Calculations on a short-circuited Ru(0001)/Hf0.5Zr0.5O2(111)/Ru(0001) capacitor with a polar Pca2_1 film (6 cation planes thick, ordered alloy, hcp Ru strained to fit the film, abrupt single-domain model, polarization counted from cubic fluorite, with 1/2 F added for each outermost cation at its top interface, polarized away from the top interface, at the interface that the polarization points away from) with r²SCAN+rVV10 (remark: not checked against measurements) yield an areal density of contacts from the film's Hf to the electrode's Ru of 4.4 per nm², a shortest length of contacts from the film's Hf to the electrode's Ru of 3.68 Å and a mean length of contacts from the film's Hf to the electrode's Ru of 3.69 Å.